DFT results

InGa3O6 in Cm, -3% uniaxial strain along [100]; vdW-DF2; mean atomic volume 13 Å³/atom
PdAuBi8 in C222; r2SCAN; density of states within about 0.2 eV of the Fermi energy 0.553 states/eV per atom
D019 Ti3Ga, +0.75% uniaxial strain along [11-20]; PET-MAD-S 1.6+D3(BJ) (machine-learned potential); energy relative to the unstrained structure 0.298 meV/atom; uniaxial stress σ (positive in tension) 0.861 GPa
AlB2-type hafnium diboride, +2.4% biaxial strain in the (0001) plane; LDA (VWN)+SOC; density of states within about 0.2 eV of the Fermi energy 0.108 states/eV per atom